Computed values

With r2SCAN + spin-orbit coupling, we obtain for p-type carriers in Mg2HfO4 [#227] a Seebeck coefficient S at T = 900 K and doping concentration 1e+18 cm⁻³ of 870 μV/K, a Seebeck coefficient S at T = 900 K and doping concentration 1e+19 cm⁻³ of 672 μV/K, a Seebeck coefficient S at T = 900 K and doping concentration 1e+20 cm⁻³ of 474 μV/K and a Seebeck coefficient S at T = 900 K and doping concentration 1e+21 cm⁻³ of 276 μV/K.

Calculations on p-type carriers in Zn3Al2Se6 [#146] with r2SCAN + spin-orbit coupling yield a Seebeck coefficient S at T = 900 K and doping concentration 1e+18 cm⁻³ of 711 μV/K, a Seebeck coefficient S at T = 900 K and doping concentration 1e+19 cm⁻³ of 513 μV/K, a Seebeck coefficient S at T = 900 K and doping concentration 1e+20 cm⁻³ of 318 μV/K and a Seebeck coefficient S at T = 900 K and doping concentration 1e+21 cm⁻³ of 140 μV/K.